First-principles data

amorphous SiO2 with 4.1 OH per 100 Å² of surface, reaction [C7H17NO2Si]H* + Hf(NMe2)4 → [C7H17NO2Si]Hf(NMe2)3* + HNMe2 (Hf(NMe2)4 = tetrakis(dimethylamido)hafnium) at a full inhibitor layer of (3-aminopropyl)triethoxysilane (bound by APTES + H* → SiC7H18NO2* + C2H6O; 1.4 per nm²), supercell area of 1.45 nm² by ωB97M-V//r2SCAN+rVV10 (remark: not checked against measurements; a higher saddle may lie on the way; one patch of a glass that a learned potential made; the slab has a lower form) => transition-state energy (relative to the separated reactants) -0.21 eV, activation barrier (from the adsorbed state) 0.66 eV
O-vacancy center near the dielectric/semiconductor interface of HfO2/SiO2/s-Si0.75Ge0.25(001) (strained to Si), 2.6 Å into the amorphous SiO2 from interface 1, the upper (001) face of Si0.75Ge0.25 against SiO2, total charge 0, reaction: among the atoms of Si-Si + H2, a step that breaks H-H and forms Hf-O, Si-H and Si-H by RPBE (remark: one path at one site in one model; a more direct path may be much lower; the reactants have a lower arrangement; not checked against measurements) => forward barrier 1.43 eV
W (110), bare, reaction HfCl4 → HfCl3* + Cl* at a full inhibitor layer of 1,2-ethanedithiol (bound by ethanedithiol → C2H4* + 2 S* + H2; 2.0 per nm²), lateral cell area 1.48 nm², under 10 Pa of gas by transition-state theory on rev-vdW-DF2//r2SCAN+rVV10 (remark: not checked against measurements; an unconfirmed saddle; the inhibitors move aside, over an unknown barrier; with estimated vibrations) => log10 of the rate constant of the reaction from the adsorbed state in s⁻¹ (250 °C) 11.2
3R-molybdenum disulphide [R3m], In_Mo defect by HSE06 (remark: not checked against measurements) => highest stable charge 0.00 e
CCCCC on the Al/Sc-terminated (111) surface of Al3Sc by rev-vdW-DF2 (remark: this method missed its lab check) => formation energy (against CH4(g) and H2(g)) 8.39 eV
bare TiN(100), reaction RuCp2 → C10H9Ru* + H* (by C-H scission, on the surface's metal atoms; RuCp2 = bis(cyclopentadienyl)ruthenium), 1.16 nm² cell, gas at 10 Pa by transition-state theory on optB88-vdW//r2SCAN+rVV10 (remark: r2SCAN+rVV10 missed its lab check on sticking probabilities) => Arrhenius activation energy of the reaction from the adsorbed state (250 °C) 1.27 eV, log10 of the rate constant of the reaction from the adsorbed state in s⁻¹ (250 °C) 0.2, log10 of the reaction probability per collision (250 °C) -9.6
bare AlN(10-10), surface Al atom (bonded to 3 N, and to C of the adsorbate; 0.1 Å above the adsorbate-free surface's top heavy atom; one of 2 alike) beside reacted GaMe3 (split into CH3Ga (on Al and N) and 2 × CH3 (on Al)), coverage 1.08 per nm² by HSE06 ΔSCF on r2SCAN+rVV10 geometries (remark: its lab check passed, but had no case like this; other products may be lower) => core-level Al 2p3/2 binding-energy shift (relative to the substrate's own line) -0.02 eV
protolytic elimination of H2 from SiHCl3 + CH3OH to form SiCl3OCH3 in the gas phase by PW6B95-D3(BJ)//ωB97X-D3(BJ) (remark: the same calculation in ωB97M-V missed its lab check on activation energies) => activation enthalpy at 298 K (from separated reactants, singlet path) 114.3 kJ/mol
monoclinic ZrO2 [P21/c], interstitial Ta by r2SCAN (remark: the spin is unsure; a lower state may be missing) => local moment on the Ta atom (charge +2, in its PAW sphere) 0.41 μB
otherwise H-covered Si(111), band of the antisymmetric Ge-H stretch of GeH3 bonded to Si (2 modes per cell) at the reacting site after the step GeH4(g) → GeH3* + H* (at two neighbouring top atoms (bare Si and bare Si)), 1.2 nm² cell by r2SCAN+rVV10 (remark: the product may have lower forms) => harmonic wavenumber (intensity-weighted mean) 2139 cm-1, anharmonic wavenumber (Morse estimate) 2061 cm-1, harmonic wavenumber with D in place of H 1525 cm-1
elementary step *PH → *H + *P on the Si-terminated (111) surface of NiSi2 by optB88-vdW//rev-vdW-DF2 (remark: not checked against measurements) => reaction energy (each species adsorbed separately) -0.55 eV
SiHF3/IrSi(011), Si-terminated, axes b < a < c by detailed balance with unit sticking on rev-vdW-DF2 (remark: this method missed its lab check on binding energies) => log10 of the desorption rate constant in s⁻¹ (200 °C) 13.0, log10 of the desorption rate constant in s⁻¹ (300 °C) 13.2, log10 of the desorption rate constant in s⁻¹ (400 °C) 13.4